Simulation summary

| formula | symmetry | system | theory | remark | result |
|---|---|---|---|---|---|
| polar orthorhombic HfO2 | Pca21 | H_i migration, path: the lowest for long-range travel along one line, charge -1 | r2SCAN | not checked against measurements | migration barrier at a hydrostatic volumetric strain of -1.5% 0.766 eV; migration barrier at a hydrostatic volumetric strain of +1.5% 0.853 eV; migration energy at -2% biaxial strain in the (001) plane 0.587 eV; migration energy at +2% biaxial strain in the (001) plane 1.050 eV; activation energy for migration with uniaxial stress along [100] giving -1% strain 0.817 eV; activation energy for migration with uniaxial stress along [100] giving +1% strain 0.808 eV |
| S at the Σ7 (321)[-111] symmetric tilt grain boundary in fcc Cu | - | one solute atom per 0.96 nm² | RPBE | only its sign in r2SCAN was checked against measurements | Δ(2γ_int) per solute atom in the Rice-Wang model, solute at its most stable site on either fracture surface (negative = embrittling) -1.26 eV |
| 4H-SiC | P63mc | Ta on Si's site, 4H polytype, quasi-cubic (k) Si site, charge +1, no free-carrier scattering, averaged over directions | HSE06 (partly with r2SCAN force constants) + T-matrix and Boltzmann transport | the same calculation in r2SCAN missed its lab check on dopants that give free carriers; the defect's scattering is probably a little low; from a small supercell, whose images affect the defect strongly | phononic thermal conductivity at 300 K with 1 × 10¹⁷ defects per cubic centimeter 462 W/mK; lattice thermal conductivity at 300 K for a defect concentration of 1 × 10¹⁸ cm⁻³ 416 W/mK; κ_lat(300 K) at a defect concentration of 1×10¹⁹ cm⁻³ 302 W/mK; lattice heat conductivity for 1 × 10²⁰ defects per cubic centimetre at 300 K 138 W/mK |
| reduced-density amorphous InGaZnO4 (ρ = 5.53 g cm⁻³) | - | Ga atom (bonded to 4 O; 3.46 Å from the defect) at an O vacancy holding one H (charge +1; as H on metal; the missing O was bonded to 2 In and 1 Zn; nearest metals In at 1.9 Å, In at 2.0 Å, In at 3.2 Å, Zn at 3.4 Å and In at 3.4 Å) | LAK on r2SCAN geometries | such values missed their lab check; a learned potential made the glass; includes a lasting rearrangement of the glass | gallium-71 quadrupolar coupling C_Q -15.3 MHz |
| surface step Rh(C2H4)2(acac)* → Rh(C2H4)2* + acac* on the Rh(111) surface | - | acac: acetylacetonate | harmonic transition-state theory on RPBE//rev-vdW-DF2 | it probably has a faster way to split; the reactant is unbound in this method, so this means little | base-10 logarithm of the forward reaction rate constant in s⁻¹ at 200 °C 9.8; base-10 logarithm of the forward reaction rate constant in s⁻¹ at 300 °C 10.5; base-10 logarithm of the forward reaction rate constant in s⁻¹ at 400 °C 11.0 |
| α-quartz SiO2 | P3221 | C on O's site, net spin 0 μB at charge +2 and 1 μB at charge +1 | HISS | one charge is never the lowest (negative U) | mass-weighted lattice relaxation ΔQ between the +2 and +1 charge states 1.69 amu^½ Å; max. atomic displacement, +2/+1 0.13 Å |
| step Si2H6* + Br* → SiH3SiH2* + HBr* on Mo3Si(110) with Si termination | - | - | optB88-vdW//rev-vdW-DF2 | the same calculation in rev-vdW-DF2 missed its lab check; an adsorbate has partly split | activation barrier from reactants adsorbed at infinite separation 0.98 eV |
| gas-phase reaction Hf(CH3O)3Cp + HOSiH2OSiH2OH → Hf(OSiH2OSiH2OH)(CH3O)2Cp + CH3OH | - | path: direct proton transfer from the second OH; second reactant: a molecular model of a pair of neighbouring silanols; surface modeled: silica | transition-state theory with Eckart tunneling on r2SCAN-D4//ωB97X-D3(BJ) | not checked against measurements; overstated, as the saddle lies below the reactants | log10(k∞/cm³ molecule⁻¹ s⁻¹) at 100 °C -10.9; log10(k∞/cm³ molecule⁻¹ s⁻¹) at 200 °C -12.5; log10(k∞/cm³ molecule⁻¹ s⁻¹) at 300 °C -13.5; log10(k∞/cm³ molecule⁻¹ s⁻¹) at 400 °C -14.2 |
| gaseous GaBr2⁺ | - | singlet, cation of: gallium dibromide | ωB97X-D3(BJ) | - | Ga–Br distance (center to ligand) 2.157 Å; Br–Ga–Br valence angle 180 ° |
| reaction MoH2Cp2* → MoH2(Cp)* + (Cp)* on Mo(110) precovered with 1.1 (Cp) per nm² | - | 1.75 nm² of surface per periodic cell | r2SCAN+rVV10//rev-vdW-DF2 | the same calculation in rev-vdW-DF2 missed its lab check on clean surfaces' barriers; the barrier may be far too high, as the path may not begin at the reactant's lowest pose; the clean surface was searched harder than the layer; the clean surface's value is doubtful | transition-state energy relative to that on the clean surface, both referenced to the gas phase 0.48 eV |
| polar orthorhombic (Pca21) ZrO2 with Si on 12.5% of the cation sites, with the dopants filling adjacent cation planes in turn, normal to the polar phase's a axis | - | stress-free, Zr28Si4O64 cell | r2SCAN+rVV10 | - | crystal volume per cation-sublattice site 33.02 Å³; average polar anion displacement relative to the fluorite structure 0.185 Å |
| MoO2Cl2 adsorption complex on clean Ru(0001) | - | not dissociated, surface concentration 0.99E14 cm-2 | r2SCAN+rVV10 | this method missed its lab check; partly dissociated, with a bond stretched by over 18%; at best metastable, as a reacted form is lower in r2SCAN+rVV10 | adsorption energy, defined as E(adsorbate/surface) − E(surface) − E(free adsorbate) -3.69 eV |
| gas-phase oxidative addition RhCp(CO) + CH4 → RhH(CH3)Cp(CO) | - | - | ωB97X-D3(BJ) | - | Hirshfeld charge of Rh in the first reactant 0.22 e; second reactant's reacting C–H bond length 1.10 Å; C-H Mayer BO (reacting bond, reactant 2) 1.00; Hirshfeld atomic charge q(C) in the second reactant -0.17 e |
| amorphous In-Ga-Zn-O (In:Ga:Zn = 2:1:3) | - | Zn atom (bonded to 5 O; 3.71 Å from the defect) at an O vacancy (charge 0; the missing O was bonded to 2 In and 2 Zn; nearest metals Zn at 1.6 Å, In at 1.7 Å, In at 2.4 Å, Zn at 2.4 Å and Zn at 3.7 Å) | LAK on r2SCAN geometries | such values missed their lab check; a learned potential made the glass | QCC C_Q for Zn-67 17.0 MHz |
| gaseous CF2=CFCH=CH2 | - | name: 1,1,2-trifluoro-1,3-butadiene | ωB97X-D3(BJ) | - | CH2 group charge (Hirshfeld) 0.02 e; CH group charge (Hirshfeld) -0.01 e; lowest Hirshfeld charge q(C) among C atoms with no bonded H neighbors 0.01 e; maximum Hirshfeld charge on a single C atom with no attached H 0.12 e; lowest Hirshfeld (stockholder) charge at any one fluorine centre -0.06 e; most positive Hirshfeld charge on a single F atom -0.05 e |
| Ta4/Ti(0001) | - | most stable horizontal arrangement | PBEsol | the program warned about an electronic state; the slab's magnetism may be an artefact | min. d(Ta–Ta), intracluster 2.61 Å; shortest distance to a surface Ti atom 2.43 Å; total Hirshfeld spin moment of the cluster 0.0 Bohr magnetons; adhesion energy relative to the free cluster frozen in its supported geometry (positive = bound) 15.17 eV |
| aqueous [Cd(NH2OH)(OH)(H2O)4]⁺ | - | octahedral, singlet, ligand bound by 1 amine N, protonated at O on N; ligand, in any protonation state: hydroxylamine | ωB97M-V/SMD//B3LYP-D4 with no outer waters | - | Wiberg bond order of the Cd–N(amine) bond 0.14; Cd-OH bond order (Wiberg) 0.19; minimum cadmium–water Wiberg bond index 0.08; max Wiberg BO for Cd–aqua bonds 0.10 |
| gas-phase reaction e + MnBr2 → MnBr + Br⁺ + 2e | - | - | CCSD(T)//ωB97X-D3(BJ) | not checked against measurements | Eth (thermochemical, 0 K) 15.57 eV |
| gas-phase oxidative-addition pathway from Rh(CH2CHCH2)(CO)2 + HCl to RhH(CH2CHCH2)Cl(CO)2 | - | - | PW6B95-D3(BJ)//ωB97X-D3(BJ) | the same calculation in ωB97M-V missed its lab check on activation energies | Δ‡H at 298 K (singlet PES, referenced to separated reactants) 59.5 kJ mol⁻¹ |
| CH3CH(CH3)O adlayer on the Si-terminated C49-TiSi2(021) surface (a < c < b) | - | 1.36 nm² of surface per periodic cell | rev-vdW-DF2 | not checked against measurements; a forced packing, past saturation; lies above a mixture of thinner and denser layers in rev-vdW-DF2 | ΔEf per adsorbate at θ = 6.6 nm⁻² (ref. CH4(g), H2O(g), H2(g)) 1.70 eV |
| Σ25 (430)[001] symmetric tilt grain boundary in CsCl-type IrAl | - | - | RPBE | not checked against measurements; a lower structure may exist; may depend on the cell's size | interfacial work of separation 2.47 J m-2 |
| the reaction CH3CH(CH3)CH3* → CH3C(CH3)CH3* + H* on Mo/N-terminated β-Mo2N(001) | - | - | harmonic transition-state theory on rev-vdW-DF2 | this method missed its lab check on barriers | base-10 logarithm of the forward reaction rate constant in s⁻¹ at 200 °C 4.2; base-10 logarithm of the forward reaction rate constant in s⁻¹ at 300 °C 5.6; base-10 logarithm of the forward reaction rate constant in s⁻¹ at 400 °C 6.6; log10 of the reverse rate constant in s⁻¹ at 300 °C, per site at unit coverages 4.7; log10 of the reaction probability per gas-surface collision at 300 °C -5.4 |
| conversion of SiI* to I* + Si* on an IrSi(011) slab with Si termination (bulk axes b < a < c) | - | - | r2SCAN+rVV10//rev-vdW-DF2 | the same calculation in rev-vdW-DF2 missed its lab check; an adsorbate has partly split | barrier height from the adsorbed reactant to the transition state 0.06 eV |
| sinoite (Si2ON2) | - | point defect Mn_i | r2SCAN with HSE06 band edges | a lower state may be missing; less sure for a partly filled d or f shell; an unsure finite-size correction; a charge may not be stable; the host's gap may be too narrow | ε(-3/-2) − Ev 6.04 eV; Ec − ε(-3/-2) 0.58 eV |
| layer of Cl adatoms on the (100) surface of CoSi with mixed Co-Si termination | - | 1.17 nm² of surface per periodic cell | rev-vdW-DF2 | - | surface work function at 6.0 adsorbates/nm² 5.87 eV; Δq_Bader per adsorbate (mean, negative for electron gain) at 6.0 nm⁻² -0.60 e; surface work function at 6.8 adsorbates/nm² 6.11 eV; Δq_Bader per adsorbate (mean, negative for electron gain) at 6.8 nm⁻² -0.57 e |
| scission of CH3NHCH2* into CH3NHCH* and H* on the (100) face of the δ phase of Ni2Si terminated by Ni (axes b < a < c) | - | - | rev-vdW-DF2 | not checked against measurements | ΔE_rxn (species adsorbed separately) 0.32 eV |
| the reaction cyclo[C(C)CHCHCHCH]* → cyclo[C(C)CCHCHCH]* + H* on Ir(211) | - | - | harmonic transition-state theory on rev-vdW-DF2 | this method missed its lab check on barriers | base-10 logarithm of the forward reaction rate constant in s⁻¹ at 200 °C 4.8; base-10 logarithm of the forward reaction rate constant in s⁻¹ at 300 °C 6.3; base-10 logarithm of the forward reaction rate constant in s⁻¹ at 400 °C 7.3; log10 of the reverse rate constant in s⁻¹ at 300 °C, per site at unit coverages 5.1 |
| β-Ga2O3 | C2/m | C on O's site, charge +1, spin 1/2, on the O site with 3 Ga at a mean 1.87 Å, about Cs symmetry, nucleus: Ga with 5 O at 1.91 to 2.10 Å and 1 C at 2.27 Å, 2.27 Å from the atom with the most spin | PBEsol on HSE06 geometries | this charge is never the stable one | integrated spin magnetization in the atom's Voronoi volume 0.072 electrons |
| F-terminated bixbyite Y2O3(111) (3.1 F nm⁻²) | - | reaction Y(acac)2* + F* → Y vacancy + YF(acac)2(g) at a top Y atom (originally bonded to 3 O and 3 F), simulation cell with a 1.94 nm² cross-section parallel to the surface | rev-vdW-DF2//r2SCAN+rVV10 | not checked against measurements; a state may be metastable | etch product desorption energy 6.15 eV |
| monoclinic ZrO2 | P21/c | Ca on Zr's site, net spin 0 μB at charge 0 and 1 μB at charge -1 | DD-r2SCAN | one charge is never the lowest (negative U); such values missed their lab check | reorganization energy in charge state -1, from the optimized geometry of charge state 0 4.05 eV |
| gas-phase reaction ZrCl3(NEtMe) → ZrCl3 + NEtMe | - | - | ωB97M-V//PBE0-D3(BJ) | not checked against measurements | enthalpy of bond dissociation at 298 K 373.0 kJ mol⁻¹; Gibbs free energy of reaction at 298 K and 1 bar 319 kJ mol⁻¹; Gibbs free energy of reaction at 500 K and 1 bar 281 kJ mol⁻¹; Gibbs free energy of reaction at 700 K and 1 bar 245 kJ mol⁻¹ |
| CaGeO3 with the defect pyrochlore structure | - | at equilibrium lattice parameters | HSE06 on r2SCAN+rVV10 geometries | not checked against measurements; the defect-pyrochlore cell's phonons weren't tested | total energy with respect to the perovskite phase 1252.0 meV per formula unit |